{"compound": "SiSn", "space_group": "P63mc", "system": "at 2 GPa", "method": "LAK", "enthalpy relative to the I-4m2 structure [meV/atom]": -419.4}